Computed values

Formula	Symmetry	System	Theory	Calculated band gap [eV]
Ag1 In1 O1	Cmme	external pressure of 9 GPa	rSCAN	0.00